When TiSiC₂ (P6₃mc) (under uniaxial strain of -3% in the [0001] direction) is calculated with PBE0, the theoretical smallest direct gap is 2.848 eV.

When K₂TaNbO₆ (Fm3̄m) is calculated with PBEsol, the theoretical smallest direct gap is 1.765 eV.